Relaxed structures from a DFT study of an extra Br atom in amorphous TiSi

They can include metastable forms, forms that only their symmetry keeps from distorting, and reference structures, such as a clean host or a free molecule. Many lattices were held, and may come from another functional. Learned potentials proposed many of the starting structures, and made any amorphous part.

A cell of the glass with one added Br atom (1 Br, 54 Si and 54 Ti atoms), relaxed in r2SCAN:
109
Lattice="11.8635 -0.1033 0.1679 -0.1041 11.6021 0.0226 0.1663 0.0246 11.7166" pbc="T T T"
Si 1.338 7.698 0.101
Ti 10.479 7.282 0.257
Ti 3.22 9.63 0.334
Ti 9.364 2.768 0.595
Si 2.631 4.707 0.606
Si 10.291 9.704 0.728
Si 10.924 4.813 0.81
Ti 0.781 3.031 0.974
Si 4.989 4.914 1.113
Si 8.492 5.089 1.127
Ti 6.585 2.669 1.192
Si 4.51 0.343 1.331
Ti 1.842 0.164 1.435
Si 6.341 10.593 1.382
Ti 3.587 2.638 1.924
Ti 7.975 8.512 1.878
Si 2.815 7.688 2.029
Ti 0.841 9.229 2.022
Ti 8.711 11.344 2.028
Si 10.818 1.471 2.18
Ti 0.678 6.211 2.21
Ti 5.224 8.151 2.536
Si 6.731 6.11 2.561
Si 8.468 2.045 2.85
Si 9.776 6.208 2.768
Si 3.184 9.966 2.899
Ti 10.349 8.554 2.989
Si 11.239 10.993 2.969
Ti 3.564 5.574 3.121
Ti 10.854 3.754 3.197
Si 1.624 3.908 3.247
Si 5.472 3.768 3.254
Ti 5.976 1.134 3.516
Ti 0.936 1.595 3.675
Ti 8.06 4.283 3.824
Si 6.647 9.984 3.781
Si 3.328 0.75 3.914
Si 0.409 7.964 4.21
Si 8.956 10.158 4.33
Ti 7.996 7.52 4.5
Ti 9.976 1.152 4.687
Ti 2.912 7.966 4.677
Ti 1.277 10.452 4.659
Si 1.307 5.76 4.779
Ti 3.428 3.239 4.978
Ti 5.752 5.65 4.966
Si 5.517 8.132 5.129
Ti 4.398 10.327 5.123
Ti 10.613 6.075 5.187
Si 9.943 3.641 5.446
Si 5.934 3.11 5.489
Si 10.192 8.577 5.545
Ti 0.509 3.36 5.831
Si 3.47 5.759 5.775
Si 0.159 0.788 5.944
Si 4.884 1.055 5.912
Si 8.159 5.491 6.087
Br 7.909 0.499 6.212
Ti 7.134 9.652 6.505
Ti 2.564 0.639 6.552
Ti 7.995 3.02 6.762
Ti 0.399 8.193 6.794
Si 2.64 9.591 6.873
Ti 10.052 10.731 6.88
Si 6.748 7.167 6.969
Si 10.357 2.018 7.189
Si 2.531 3.089 7.399
Ti 1.579 5.62 7.385
Ti 4.216 7.599 7.414
Ti 9.319 7.359 7.513
Ti 4.783 4.545 7.597
Si 9.918 4.799 7.614
Si 0.662 10.587 7.614
Si 4.917 10.756 7.795
Ti 4.502 1.698 8.526
Ti 0.261 1.294 8.551
Si 8.657 9.636 8.607
Ti 7.292 0.31 8.699
Si 6.639 3.024 8.72
Si 11.927 3.85 8.653
Ti 7.615 5.352 8.723
Si 11.412 6.937 9.099
Ti 6.521 8.582 9.122
Si 9.751 0.071 9.303
Si 3.185 5.828 9.295
Ti 1.749 8.243 9.323
Ti 9.298 2.614 9.391
Si 5.435 6.345 9.401
Ti 2.562 11.214 9.408
Si 4.069 9.051 9.621
Ti 10.988 9.513 9.646
Ti 2.381 3.383 9.883
Si 8.896 7.596 10.028
Ti 9.866 5.185 10.271
Ti 5.062 4.061 10.545
Ti 5.35 11.009 10.518
Si 6.17 1.778 10.604
Ti 0.956 5.559 10.615
Si 11.536 2.978 10.725
Si 1.362 1.266 10.859
Si 7.668 4.013 10.905
Si 3.807 1.496 11.067
Ti 8.226 9.86 11.128
Si 8.217 0.818 11.249
Si 0.949 10.11 11.243
Ti 10.887 0.488 11.493
Ti 6.997 6.499 11.516
Ti 3.99 6.925 11.521
Si 5.903 8.759 11.713

A cell of the glass after its guest was taken out (54 Si and 54 Ti atoms), relaxed in r2SCAN:
108
Lattice="11.8635 -0.1033 0.1679 -0.1041 11.6021 0.0226 0.1663 0.0246 11.7166" pbc="T T T"
Si 1.331 7.733 0.093
Ti 10.449 7.309 0.229
Ti 3.195 9.638 0.354
Ti 9.272 2.829 0.676
Si 2.609 4.689 0.659
Si 10.274 9.734 0.741
Si 10.886 4.847 0.799
Ti 0.706 3.033 0.926
Si 5.097 4.716 1.135
Si 8.475 5.281 1.105
Ti 6.429 2.152 1.218
Si 6.433 10.653 1.317
Ti 1.839 0.198 1.423
Si 4.455 0.27 1.369
Ti 7.947 8.45 1.805
Ti 3.561 2.609 1.896
Si 2.799 7.718 2.049
Ti 0.801 9.251 2.009
Ti 8.738 11.369 2.093
Si 10.781 1.513 2.2
Ti 0.678 6.26 2.16
Si 6.523 6.139 2.532
Ti 5.192 8.275 2.546
Si 9.826 6.28 2.739
Si 3.117 9.987 2.907
Si 8.419 2.059 2.982
Ti 10.301 8.651 3.023
Si 11.294 11.053 2.956
Si 1.628 3.99 3.052
Ti 3.649 5.597 3.085
Ti 10.876 3.801 3.235
Si 5.496 3.61 3.357
Ti 0.951 1.688 3.659
Ti 8.108 4.44 3.651
Si 6.722 9.964 3.737
Si 3.323 0.771 3.813
Ti 5.99 1.017 3.815
Si 0.386 7.961 4.202
Ti 8.004 7.513 4.477
Si 8.917 10.243 4.548
Ti 10.064 1.046 4.69
Si 1.326 5.688 4.729
Ti 2.861 8.01 4.667
Ti 1.237 10.54 4.655
Ti 3.177 3.392 4.887
Ti 5.806 5.535 5.008
Si 5.503 8.123 5.116
Ti 4.472 10.383 5.063
Ti 10.596 5.982 5.179
Si 9.749 3.518 5.409
Si 10.225 8.486 5.529
Si 3.513 5.85 5.744
Si 5.297 2.773 5.852
Ti 0.306 3.415 5.88
Si 0.314 0.882 6.009
Si 8.127 5.403 6.059
Si 5.974 0.578 6.415
Ti 3.019 0.746 6.415
Ti 7.653 2.841 6.544
Ti 7.102 9.776 6.455
Ti 0.449 8.267 6.786
Si 2.701 9.669 6.787
Si 6.798 7.231 6.908
Ti 10.276 10.62 6.86
Si 9.84 1.503 7.196
Ti 1.638 5.618 7.341
Si 2.408 3.039 7.41
Ti 4.242 7.687 7.426
Ti 9.338 7.312 7.484
Si 9.9 4.728 7.568
Si 0.805 10.686 7.628
Ti 4.677 4.557 7.653
Si 4.917 10.617 7.966
Ti 0.179 1.348 8.521
Ti 4.611 1.684 8.542
Si 0.112 3.985 8.49
Si 8.681 9.685 8.489
Ti 7.377 0.36 8.575
Si 6.659 3.138 8.693
Ti 7.578 5.418 8.715
Si 11.438 6.905 9.023
Ti 6.551 8.647 9.08
Si 9.789 0.079 9.275
Si 3.157 5.91 9.316
Ti 1.755 8.3 9.333
Ti 9.277 2.653 9.357
Si 5.397 6.424 9.426
Ti 2.647 11.241 9.426
Ti 11.005 9.508 9.61
Si 4.117 9.004 9.747
Ti 2.426 3.411 9.892
Si 8.908 7.61 9.977
Ti 9.831 5.199 10.243
Si 6.287 1.807 10.481
Ti 5.06 4.08 10.527
Ti 0.932 5.572 10.617
Ti 5.42 11.068 10.578
Si 11.463 3.017 10.709
Si 1.362 1.29 10.821
Si 7.615 4.023 10.997
Si 3.888 1.553 11.096
Ti 8.264 9.845 11.063
Si 0.945 10.163 11.23
Si 8.247 0.787 11.267
Ti 6.973 6.566 11.446
Ti 10.87 0.527 11.505
Ti 3.981 6.868 11.622
Si 5.881 8.797 11.693

A cell of the glass after its guest was taken out (54 Si and 54 Ti atoms), relaxed in r2SCAN:
108
Lattice="11.8635 -0.1033 0.1679 -0.1041 11.6021 0.0226 0.1663 0.0246 11.7166" pbc="T T T"
Si 1.32 7.74 0.11
Ti 10.526 7.372 0.23
Ti 3.101 9.663 0.291
Si 2.776 4.688 0.669
Ti 9.218 2.871 0.911
Ti 0.861 3.11 0.85
Si 10.943 4.866 0.877
Si 10.218 9.764 0.883
Ti 6.355 2.025 1.075
Si 4.441 0.138 1.242
Si 5.208 4.679 1.213
Si 8.574 5.436 1.235
Si 6.518 10.595 1.323
Ti 1.804 0.236 1.391
Ti 8.013 8.182 1.725
Ti 8.885 -0.026 1.932
Ti 3.765 2.539 1.974
Si 2.77 7.79 2.019
Ti 0.61 9.19 2.048
Si 11.016 1.67 2.115
Ti 0.82 6.217 2.154
Ti 5.15 8.484 2.447
Si 6.396 6.186 2.679
Si 1.908 4.018 2.932
Si 10.01 6.646 2.87
Si 3.012 9.997 2.862
Si 11.374 11.201 2.892
Ti 3.789 5.754 3.106
Si 7.943 1.958 3.203
Ti 11.212 3.999 3.361
Ti 5.935 0.331 3.549
Si 5.772 3.177 3.53
Ti 9.741 9.458 3.54
Ti 1.109 1.796 3.671
Ti 8.259 4.439 3.704
Si 7.066 9.619 3.676
Si 3.333 0.671 3.862
Si 0.045 8.074 4.164
Ti 10.3 1.298 4.483
Ti 7.919 7.271 4.55
Ti 2.553 7.998 4.574
Ti 1.184 10.542 4.629
Si 8.247 11.419 4.633
Si 1.344 5.575 4.69
Ti 3.297 3.432 4.926
Si 5.245 7.633 4.918
Ti 4.384 10.11 5.052
Ti 5.951 5.049 5.229
Ti 10.626 5.936 5.354
Si 9.851 3.556 5.494
Si 3.619 5.921 5.678
Si 9.961 8.444 5.679
Ti 7.739 1.998 5.869
Si 0.318 0.895 5.972
Ti 0.402 3.412 5.972
Si 5.781 0.366 6.229
Si 5.241 2.655 6.197
Si 8.241 5.247 6.214
Ti 7.152 9.646 6.336
Ti 2.923 0.688 6.453
Ti 10.112 10.736 6.678
Ti 0.339 8.236 6.756
Si 2.568 9.632 6.764
Si 6.688 7.056 6.93
Si 10.049 1.673 7.093
Ti 1.688 5.669 7.307
Si 2.517 3.059 7.444
Ti 4.204 7.794 7.436
Ti 9.211 7.259 7.581
Si 0.679 10.677 7.559
Ti 4.602 4.679 7.735
Si 10.176 4.888 7.734
Si 4.909 10.549 7.97
Si 6.66 3.08 8.165
Ti 7.357 0.321 8.44
Si 8.673 9.702 8.443
Ti 0.202 1.358 8.523
Si 0.317 3.932 8.532
Ti 4.522 1.626 8.566
Ti 7.555 5.388 8.825
Ti 6.566 8.632 9.036
Si 11.376 6.924 9.108
Si 9.76 0.11 9.244
Ti 9.178 2.675 9.281
Si 3.12 6.023 9.336
Ti 1.695 8.349 9.334
Ti 2.596 11.207 9.385
Si 5.381 6.473 9.469
Ti 10.976 9.546 9.557
Si 4.112 9.004 9.765
Ti 2.513 3.495 9.923
Si 8.894 7.624 10.054
Si 6.41 1.917 10.223
Ti 9.809 5.185 10.364
Ti 5.141 4.118 10.514
Ti 5.484 11.132 10.543
Ti 0.951 5.584 10.641
Si 11.396 3.042 10.732
Si 1.412 1.346 10.784
Si 3.992 1.611 11.126
Si 7.647 4.003 11.144
Ti 8.299 9.884 11.065
Si 8.267 0.847 11.178
Si 0.827 10.144 11.261
Ti 10.898 0.559 11.482
Ti 6.941 6.553 11.511
Ti 3.955 6.889 11.633
Si 5.876 8.828 11.63

A cell of the glass with one added Br atom (1 Br, 54 Si and 54 Ti atoms), relaxed in r2SCAN:
109
Lattice="11.8635 -0.1033 0.1679 -0.1041 11.6021 0.0226 0.1663 0.0246 11.7166" pbc="T T T"
Si 1.286 7.799 0.075
Ti 10.465 7.311 0.188
Ti 3.116 9.684 0.262
Si 2.644 4.75 0.626
Si 10.309 9.746 0.654
Ti 9.236 2.817 0.793
Si 10.891 4.846 0.822
Ti 0.776 3.113 0.862
Ti 6.244 2.121 1.042
Si 4.387 0.179 1.136
Si 5.075 4.783 1.093
Si 8.444 5.285 1.133
Si 6.507 10.563 1.301
Ti 1.729 0.268 1.48
Ti 7.911 8.145 1.659
Ti 3.604 2.577 1.817
Si 2.766 7.825 1.987
Ti 0.714 9.341 1.991
Ti 8.818 11.371 2.05
Si 10.997 1.586 2.171
Ti 0.679 6.33 2.151
Ti 5.17 8.475 2.464
Si 6.361 6.149 2.635
Si 9.851 6.29 2.738
Si 1.784 4.082 2.917
Si 3.121 10.089 2.851
Ti 10.082 8.734 2.984
Br 7.866 1.852 3.074
Ti 3.705 5.765 3.051
Si 11.285 11.134 3.119
Ti 5.81 0.316 3.319
Si 5.391 3.604 3.291
Ti 11.116 3.949 3.306
Ti 8.192 4.391 3.642
Ti 1.035 1.814 3.713
Si 7.099 9.705 3.667
Si 3.315 0.793 3.871
Si 0.226 8.095 4.157
Ti 7.914 7.32 4.464
Si 9.126 10.566 4.536
Ti 10.13 1.362 4.6
Ti 2.675 8.086 4.568
Si 1.318 5.698 4.668
Ti 1.303 10.559 4.718
Ti 3.155 3.512 4.889
Si 5.304 7.755 4.96
Ti 4.442 10.219 5.062
Ti 5.925 5.153 5.153
Ti 10.597 6.075 5.184
Si 9.852 3.664 5.467
Si 10.015 8.587 5.492
Si 3.61 5.971 5.653
Ti 0.385 3.46 5.945
Si 0.3 0.917 6.012
Si 5.157 2.731 5.964
Si 8.293 0.407 6.105
Si 8.239 5.357 6.114
Si 5.879 0.524 6.174
Ti 2.895 0.734 6.446
Ti 7.655 2.814 6.426
Ti 7.121 9.615 6.364
Ti 0.324 8.295 6.728
Si 2.637 9.635 6.813
Si 6.718 7.096 6.9
Ti 10.27 10.669 6.893
Si 10.02 1.716 7.162
Ti 1.687 5.679 7.286
Si 2.538 3.101 7.414
Ti 4.229 7.768 7.422
Ti 9.269 7.376 7.467
Ti 4.709 4.658 7.645
Si 10.126 4.929 7.629
Si 0.778 10.693 7.629
Si 4.95 10.589 7.892
Ti 4.643 1.675 8.43
Ti 7.36 0.282 8.473
Ti 0.168 1.368 8.544
Si 0.236 3.983 8.512
Si 8.693 9.656 8.519
Si 6.677 3.161 8.586
Ti 7.613 5.42 8.733
Ti 6.547 8.636 9.028
Si 11.412 6.947 9.055
Si 9.756 0.111 9.283
Si 3.144 5.951 9.298
Ti 1.734 8.375 9.286
Ti 2.651 11.276 9.342
Ti 9.268 2.679 9.351
Si 5.395 6.448 9.41
Ti 10.991 9.544 9.611
Si 4.108 9.035 9.707
Ti 2.457 3.446 9.893
Si 8.872 7.603 9.986
Si 6.346 1.808 10.33
Ti 9.823 5.194 10.291
Ti 5.104 4.085 10.475
Ti 5.449 11.091 10.496
Ti 0.942 5.606 10.617
Si 11.423 3.048 10.72
Si 1.387 1.31 10.815
Si 3.988 1.619 10.998
Si 7.623 4.002 11.013
Ti 8.259 9.854 11.06
Si 8.253 0.792 11.223
Si 0.911 10.273 11.202
Ti 6.93 6.55 11.432
Ti 10.852 0.57 11.492
Ti 3.922 6.925 11.566
Si 5.843 8.819 11.63

A cell of the glass after its guest was taken out (54 Si and 54 Ti atoms), relaxed in r2SCAN:
108
Lattice="11.8635 -0.1033 0.1679 -0.1041 11.6021 0.0226 0.1663 0.0246 11.7166" pbc="T T T"
Si 1.301 7.775 0.07
Ti 10.43 7.322 0.218
Ti 3.167 9.675 0.321
Si 2.663 4.744 0.602
Si 10.295 9.769 0.693
Ti 9.249 2.808 0.758
Si 10.885 4.839 0.798
Ti 0.78 3.087 0.852
Si 5.107 4.727 1.098
Si 8.45 5.244 1.129
Si 4.392 0.261 1.228
Ti 6.33 1.99 1.179
Ti 1.802 0.244 1.447
Si 6.48 10.697 1.388
Ti 7.935 8.356 1.74
Ti 3.607 2.623 1.804
Si 2.775 7.753 2.005
Ti 0.771 9.306 1.992
Ti 8.794 11.505 2.004
Ti 0.671 6.301 2.139
Si 10.919 1.589 2.155
Si 6.544 6.062 2.532
Ti 5.182 8.23 2.479
Si 9.829 6.293 2.727
Si 1.752 4.033 2.941
Si 3.124 10.027 2.872
Ti 3.717 5.654 3.048
Ti 10.213 8.718 3.006
Si 11.29 11.123 2.998
Ti 11.067 3.902 3.274
Si 5.557 3.379 3.365
Ti 8.136 4.26 3.589
Ti 1.037 1.753 3.657
Si 3.407 0.787 3.825
Si 6.706 9.767 3.752
Ti 6.749 0.757 3.939
Si 0.304 8.017 4.172
Ti 7.972 7.471 4.439
Si 8.852 10.438 4.445
Ti 10.003 1.293 4.514
Ti 2.76 8.035 4.614
Ti 1.239 10.545 4.637
Si 1.312 5.672 4.666
Ti 3.178 3.443 4.881
Ti 5.867 5.397 4.986
Ti 4.45 10.344 5.022
Si 5.412 8.021 5.068
Ti 10.592 6.051 5.164
Si 9.81 3.625 5.386
Si 10.11 8.573 5.498
Si 3.551 5.905 5.678
Si 5.295 2.781 5.811
Si 0.246 0.898 5.935
Ti 0.354 3.429 5.896
Si 8.173 5.401 6.01
Si 8.209 0.421 6.103
Si 5.793 0.546 6.361
Ti 2.887 0.733 6.397
Ti 7.047 9.713 6.412
Ti 7.68 2.863 6.47
Ti 0.379 8.289 6.748
Si 2.647 9.678 6.764
Ti 10.207 10.677 6.83
Si 6.736 7.163 6.897
Si 10.005 1.727 7.096
Ti 1.643 5.655 7.293
Si 2.484 3.084 7.395
Ti 4.2 7.738 7.421
Ti 9.275 7.361 7.453
Ti 4.734 4.634 7.607
Si 9.948 4.82 7.572
Si 0.744 10.702 7.577
Si 4.917 10.566 7.963
Ti 4.603 1.7 8.448
Ti 7.331 0.308 8.537
Ti 0.161 1.376 8.488
Si 0.139 4.005 8.482
Si 8.68 9.663 8.521
Si 6.676 3.138 8.642
Ti 7.593 5.424 8.707
Si 11.399 6.941 9.027
Ti 6.531 8.654 9.081
Si 9.757 0.125 9.241
Ti 9.274 2.684 9.323
Si 3.147 5.921 9.281
Ti 1.724 8.345 9.292
Ti 2.619 11.258 9.328
Si 5.397 6.443 9.398
Ti 10.992 9.553 9.607
Si 4.097 9.034 9.739
Ti 2.425 3.445 9.866
Si 8.883 7.62 9.973
Ti 9.811 5.199 10.272
Si 6.271 1.82 10.416
Ti 5.061 4.101 10.483
Ti 0.922 5.606 10.595
Ti 5.431 11.096 10.561
Si 11.429 3.045 10.705
Si 1.364 1.301 10.781
Si 3.891 1.574 10.995
Si 7.604 3.987 10.997
Ti 8.258 9.876 11.082
Si 8.254 0.825 11.226
Si 0.937 10.231 11.206
Ti 6.962 6.563 11.442
Ti 10.865 0.569 11.466
Ti 3.958 6.923 11.559
Si 5.889 8.84 11.698

A cell of the glass with one added Br atom (1 Br, 54 Si and 54 Ti atoms), relaxed in r2SCAN:
109
Lattice="11.635 0.0696 -0.0182 0.0694 11.7844 0.1987 -0.0184 0.195 11.8567" pbc="T T T"
Si 3.08 4.241 0.133
Si 9.639 2.231 0.189
Si 6.391 4.533 0.51
Si 7.563 6.677 0.657
Si 11.44 8.048 0.71
Ti 2.272 8.706 0.673
Ti 9.022 4.635 0.752
Ti 2.268 2.026 1.127
Ti 6.995 9.077 1.128
Ti 7.188 2.108 1.26
Si 9.655 9.749 1.315
Si 4.734 1.475 1.547
Si 11.243 5.437 1.515
Si 4.539 9.736 1.477
Si 1.227 11.547 1.543
Si 3.146 6.358 1.744
Si 7.944 11.394 1.713
Ti 10.3 0.385 1.972
Si 11.464 2.734 1.98
Ti 4.56 4.131 2.216
Ti 1.791 4.281 2.385
Ti 9.555 7.259 2.355
Si 5.333 6.802 2.662
Ti 0.265 9.668 2.705
Ti 0.938 7.05 2.775
Ti 7.306 5.204 2.961
Ti 3.19 11.251 3.124
Si 8.526 3.099 3.21
Si 2.692 8.725 3.196
Ti 5.935 11.404 3.166
Si 3.373 2.062 3.373
Si 8.162 0.766 3.601
Si 7.366 7.728 3.556
Ti 1.024 1.028 3.756
Ti 8.707 9.938 3.757
Si 9.78 4.97 3.918
Ti 6.04 2.376 3.994
Ti 5.122 8.967 4.087
Si 10.711 8.409 4.349
Ti 3.409 6.576 4.378
Si 5.378 4.733 4.587
Br 1.194 5.319 4.571
Si 11 11.018 4.634
Ti 10.443 2.315 4.671
Ti 3.164 3.724 5.146
Ti 1.516 9.392 5.396
Ti 8.954 6.902 5.493
Ti 7.836 4.283 5.59
Si 9.237 0.276 5.726
Si 4.508 1.305 5.689
Ti 6 6.866 5.71
Si 7.266 9.006 5.671
Si 4.374 10.578 5.82
Ti 6.81 11.489 5.771
Si 2.427 11.865 5.993
Si 1.017 2.355 6.066
Si 7.366 2.005 6.239
Si 11.405 7.498 6.305
Ti 11.133 4.813 6.545
Si 3.889 8.229 6.466
Ti 9.559 9.626 6.642
Si 3.751 5.734 6.816
Ti 11.662 11.903 7.031
Ti 5.087 3.551 7.076
Si 9.669 2.638 7.239
Si 2.039 4.139 7.354
Si 6.717 5.487 7.598
Si 8.983 5.135 7.748
Si 5.786 1.077 7.838
Ti 1.804 7.061 7.812
Si 0.287 9.258 7.776
Ti 3 1.696 7.874
Si 7.644 7.814 7.867
Ti 5.892 9.845 7.893
Ti 2.808 10.053 8.029
Ti 8.385 11.917 8.317
Ti 7.371 3.19 8.458
Ti 10.162 7.215 8.468
Ti 0.497 2.658 8.642
Ti 5.069 7.14 8.639
Si 1.283 0.22 9.191
Si 10.521 0.773 9.242
Si 0.406 5.309 9.17
Si 10.025 9.945 9.236
Ti 3.037 4.919 9.5
Si 5.566 4.739 9.633
Si 4.533 11.73 9.609
Ti 9.939 3.737 9.689
Ti 7.889 5.914 10.016
Si 2.998 7.765 10.05
Si 7.024 1.34 10.134
Ti 0.384 8.206 10.108
Si 7.198 10.319 10.184
Si 2.344 2.464 10.418
Si 6.724 8.063 10.441
Si 2.191 10.052 10.398
Ti 4.699 9.546 10.745
Ti 4.868 2.6 10.916
Si 7.672 3.478 10.882
Si 10.499 6.126 10.858
Ti 9.222 8.384 11.167
Ti 0.14 1.407 11.308
Ti 8.998 11.714 11.28
Ti 0.413 3.987 11.479
Ti 11.546 10.638 11.487
Ti 1.51 6.366 11.659
Ti 4.859 6.705 11.68
Ti 3.182 11.927 11.825
Ti 5.924 11.749 12.033

A cell of the glass after its guest was taken out (54 Si and 54 Ti atoms), relaxed in r2SCAN:
108
Lattice="11.635 0.0696 -0.0182 0.0694 11.7844 0.1987 -0.0184 0.195 11.8567" pbc="T T T"
Si 9.672 2.234 0.125
Ti 4.78 6.467 0.104
Si 2.982 4.266 0.223
Si 6.27 4.49 0.576
Ti 9.011 4.63 0.67
Si 7.539 6.633 0.693
Si 11.511 8.033 0.849
Ti 2.375 8.663 0.814
Ti 7.298 2.114 1.117
Ti 7.074 9.131 1.073
Si 4.845 1.639 1.199
Ti 2.316 2.099 1.295
Si 9.677 9.75 1.33
Si 11.163 5.58 1.443
Si 4.641 9.85 1.422
Si 1.225 11.573 1.552
Si 7.927 11.411 1.677
Si 11.464 2.528 1.908
Ti 10.265 0.333 1.951
Si 2.83 6.27 2.049
Ti 4.369 4.062 2.291
Ti 9.459 7.345 2.37
Ti 1.377 4.262 2.719
Ti 0.292 9.665 2.74
Ti 7.251 5.242 2.93
Ti 5.817 11.521 3.027
Si 8.593 3.162 3.094
Si 5.021 6.564 3.073
Ti 3.001 10.798 3.189
Si 3.781 1.381 3.292
Ti 0.451 6.781 3.446
Si 2.497 8.34 3.387
Si 8.146 0.8 3.547
Si 7.236 7.763 3.504
Ti 1.072 0.932 3.734
Ti 8.607 9.979 3.729
Si 10.049 5.015 3.823
Ti 6.092 2.359 3.968
Ti 4.987 8.928 4.067
Si 10.593 8.636 4.438
Ti 10.48 2.33 4.549
Si 5.306 4.632 4.553
Si 10.962 11.07 4.621
Ti 2.984 6.08 4.841
Ti 3.141 3.116 4.86
Ti 8.995 6.912 5.353
Ti 1.529 9.532 5.425
Ti 7.888 4.294 5.462
Ti 5.893 6.828 5.63
Si 9.239 0.359 5.718
Si 7.218 8.965 5.654
Ti 6.84 11.471 5.717
Si 2.417 0.222 5.791
Si 4.697 1.257 5.802
Si 4.366 10.596 5.794
Si 0.981 2.324 6.031
Si 11.598 7.418 6.115
Si 7.273 2.045 6.232
Ti 11.288 4.832 6.288
Si 3.908 8.287 6.556
Ti 9.509 9.686 6.649
Ti 5.002 3.639 6.928
Si 2.25 4.259 7.009
Ti 0.06 11.827 7.028
Si 9.652 2.754 7.087
Si 3.971 5.935 7.251
Si 6.713 5.567 7.526
Si 9.06 5.186 7.584
Si 0.26 9.231 7.744
Ti 3.015 1.801 7.856
Ti 1.842 7.133 7.894
Si 7.706 7.899 7.859
Ti 5.942 9.971 7.885
Si 5.801 1.246 8.025
Ti 8.36 0.201 8.092
Ti 2.783 10.141 8.06
Ti 10.235 7.262 8.343
Ti 7.395 3.332 8.364
Ti 0.577 2.751 8.554
Ti 5.214 7.393 8.813
Si 0.449 5.337 9.147
Si 1.324 0.253 9.183
Si 10.592 0.778 9.216
Si 9.939 9.911 9.259
Ti 3.024 4.848 9.471
Ti 9.944 3.7 9.594
Si 5.568 4.877 9.641
Si 4.407 11.752 9.57
Ti 7.953 6.013 9.867
Si 7.314 1.489 10.11
Ti 0.404 8.229 10.142
Si 7.357 10.234 10.139
Si 3.034 7.782 10.185
Si 2.364 2.467 10.477
Ti 4.964 2.524 10.503
Si 2.246 10.079 10.502
Si 6.746 8.029 10.677
Ti 4.759 9.578 10.746
Si 7.582 3.691 10.782
Si 10.494 6.104 10.755
Ti 9.266 8.353 11.216
Ti 0.182 1.393 11.296
Ti 9.066 11.703 11.288
Ti 0.371 3.992 11.522
Ti 11.579 10.634 11.486
Ti 1.479 6.381 11.657
Ti 6.029 11.8 11.837
Ti 3.286 11.936 11.965

A cell of the glass after its guest was taken out (54 Si and 54 Ti atoms), relaxed in r2SCAN:
108
Lattice="11.635 0.0696 -0.0182 0.0694 11.7844 0.1987 -0.0184 0.195 11.8567" pbc="T T T"
Si 9.59 2.123 0.378
Ti 8.995 4.598 0.64
Si 6.332 4.842 0.6
Ti 2.245 8.771 0.629
Si 0.571 10.738 0.601
Ti 2.046 5.912 0.949
Si 7.68 6.755 0.929
Si 11.536 7.892 0.916
Si 4.431 1.324 0.972
Ti 4.962 7.115 1.025
Ti 2.316 2.685 1.136
Ti 7.01 2.263 1.163
Ti 7.119 9.244 1.176
Si 9.74 9.756 1.296
Si 4.618 9.76 1.352
Si 11.235 5.502 1.491
Si 8.059 11.535 1.609
Si 11.5 2.617 1.848
Ti 10.476 0.266 1.999
Ti 4.631 3.845 2.142
Ti 2.694 11.091 2.333
Ti 9.556 7.421 2.466
Ti 0.303 9.581 2.773
Ti 5.865 11.574 2.917
Ti 7.192 5.294 3.006
Si 8.509 3.223 3.089
Si 2.643 8.288 3.102
Si 3.68 1.393 3.169
Si 2.79 5.22 3.21
Si 8.174 0.863 3.5
Si 4.784 6.522 3.453
Si 7.223 7.804 3.493
Ti 0.496 6.783 3.566
Ti 1.102 1.091 3.661
Ti 8.666 10.03 3.725
Ti 0.776 3.978 3.794
Si 9.978 5.097 3.866
Ti 6.096 2.375 4.007
Ti 4.981 8.999 3.969
Ti 10.386 2.334 4.526
Si 10.626 8.663 4.544
Si 11.114 11.107 4.617
Si 5.44 4.62 4.678
Ti 3.25 3.143 4.821
Ti 1.837 9.619 5.25
Ti 2.674 6.507 5.313
Ti 8.993 6.981 5.446
Ti 8.018 4.321 5.559
Si 7.195 9.041 5.616
Ti 6.842 11.536 5.638
Si 9.265 0.333 5.66
Si 2.457 0.418 5.715
Ti 5.88 6.895 5.723
Si 4.41 10.679 5.742
Si 4.72 1.29 5.815
Si 0.956 2.503 5.924
Si 0.215 7.342 6.142
Si 7.41 2.066 6.175
Ti 11.198 4.889 6.29
Si 3.979 8.474 6.671
Ti 9.443 9.763 6.675
Ti 0.034 0.224 6.774
Ti 4.978 3.707 6.966
Si 2.254 4.328 6.972
Si 9.707 2.741 7.159
Si 3.95 6.052 7.381
Si 0.318 9.46 7.435
Si 6.846 5.591 7.516
Si 7.723 7.894 7.789
Ti 6.026 10.01 7.845
Si 5.869 1.256 7.948
Ti 3.031 1.868 7.854
Si 9.207 5.191 7.868
Ti 2.775 10.526 7.957
Ti 8.405 0.333 8.062
Ti 1.949 7.561 8.104
Ti 7.391 3.292 8.351
Ti 10.325 7.535 8.363
Ti 0.481 2.926 8.472
Si 0.358 5.386 8.847
Ti 5.326 7.378 8.932
Si 1.299 0.518 9.105
Si 10.643 0.911 9.102
Si 9.145 9.748 9.164
Si 5.496 4.808 9.423
Ti 2.902 4.917 9.483
Si 4.602 11.707 9.459
Ti 9.647 3.225 9.819
Ti 7.808 5.994 9.919
Ti 11.639 10.227 9.9
Si 2.32 9.267 10.043
Si 7.326 1.468 10.153
Si 2.264 2.492 10.336
Ti 4.89 2.459 10.41
Si 7.24 10.185 10.362
Si 10.218 5.883 10.473
Ti 0.705 7.197 10.574
Ti 4.763 9.476 10.683
Si 7.288 3.721 10.803
Si 3.298 7.193 10.768
Si 6.716 7.953 10.921
Ti 9.339 8.241 11.231
Ti 9.266 11.671 11.2
Ti 0.348 4.198 11.337
Ti 2.87 11.69 11.305
Ti 0.171 1.407 11.372
Si 3.877 4.724 11.729
Ti 5.986 11.786 11.859
